## ruthenium dioxide (P42/mnm, tetragonal), interstitial phosphorus (P_i) diffusion, highest saddle point along the three-dimensional migration path, P with 5 O in its first coordination shell
DFT (r2SCAN) results
remark: run without spin, though r2SCAN would give the crystal moments
shortest P-O interatomic distance: 1.63 Å
P offset from the nearest ideal O position: 1.52 Å